First-principles data

Compound & Space group & Case & Method & Remark & Result \\
\hline
ordered HfIrCoIn₀.₅Ga₀.₅ & I-4 & - & HLE17 & - & N(E) within ~0.4 eV of E_F 0.357 states/eV per atom; spin polarization ratio near the Fermi energy 37.77 %; maximum site-projected spin moment 1.372 Bohr magnetons \\
ordered PdSe₀.₈₇₅S₀.₁₂₅ & P1 & - & BEEF-vdW & doubtful: the average over energy may be far from the value at the Fermi level itself, and can even change the other way & N(E) within ~0.4 eV of E_F 0.404 states/eV per atom \\
MnCo5Tl6 & Cmmm & +2% biaxial strain in the (001) plane, other dimensions held & HSE06 & - & N(E) within ~0.4 eV of E_F 0.364 states/eV per atom; spin polarization ratio near the Fermi energy -12.04 %; maximum site-projected spin moment 4.669 Bohr magnetons; elastic strain energy 5.894 meV atom⁻¹; average in-plane stress (tensile positive) 1.765 GPa \\
Ba₅Ga₅Sn & P-6m2 & +3.6% biaxial strain in the (0001) plane & rev-vdW-DF2 & - & N(E) within ~0.4 eV of E_F 0.424 states/eV per atom \\
DyPtSb & I-4m2 & -1% uniaxial strain along [001] & PBEsol+SOC & - & N(E) within ~0.4 eV of E_F 1.841 states/eV per atom; maximum site-projected spin moment 4.632 Bohr magnetons; maximum on-site orbital magnetic moment (absolute value) 2.572 Bohr magnetons \\
W₃TaS₂Se₄Te₂ & P3m1 & - & rev-vdW-DF2 & - & N(E) within ~0.4 eV of E_F 0.212 states/eV per atom \\
Ge₃Si₆C₅ & R3m & at 1 GPa & GFN1-xTB (tight binding) & doubtful: it relaxed to a cell whose proportions differ from the given one's by over 8% & N(E) within ~0.4 eV of E_F 0.294 states/eV per atom \\
Zr₂NbSn₂Se₁₀ & P3m1 & - & v2-sregTM & - & N(E) within ~0.4 eV of E_F 0.215 states/eV per atom \\
SrCaPd₂CuGe₃ & P1 & -1% uniaxial strain along [001] & BLYP & - & N(E) within ~0.4 eV of E_F 0.524 states/eV per atom \\
Fe₆Pt₅Ni & Immm & -1% biaxial strain in the (100) plane & PBEsol & - & N(E) within ~0.4 eV of E_F 0.789 states/eV per atom; spin polarization ratio near the Fermi energy -26.46 %; maximum site-projected spin moment 2.843 Bohr magnetons; elastic strain energy 2.402 meV atom⁻¹; average in-plane stress (tensile positive) -3.084 GPa \\
HfTi₂PdNi₃Sb₄ & Pm & - & rev-vdW-DF2 & - & N(E) within ~0.4 eV of E_F 0.486 states/eV per atom \\
Fe₃CuPtNi₇ & Pmmm & - & HSE06 & - & N(E) within ~0.4 eV of E_F 0.263 states/eV per atom; spin polarization ratio near the Fermi energy -28.38 %; maximum site-projected spin moment 3.580 Bohr magnetons \\
IrCuO₄ & I4₁md & - & LDA & - & N(E) within ~0.4 eV of E_F 0.596 states/eV per atom \\
V4ZrS10 & P-3m1 & on the lattice of Hf4ZrS10 & TASK & - & N(E) within ~0.4 eV of E_F 0.692 states/eV per atom; spin polarization ratio near the Fermi energy 90.57 %; maximum site-projected spin moment 1.666 Bohr magnetons \\
Mn3IrRhSe8 & Cm & at 4 GPa & HSE06 & not the ground state & N(E) within ~0.4 eV of E_F 0.215 states/eV per atom; spin polarization ratio near the Fermi energy 86.41 %; maximum site-projected spin moment 4.162 Bohr magnetons \\
ReWCr₁₀ & P-1 & +2% biaxial strain in the (001) plane & HSE06 & - & N(E) within ~0.4 eV of E_F 0.496 states/eV per atom; elastic strain energy 16.20 meV atom⁻¹; average in-plane stress (tensile positive) 10.65 GPa \\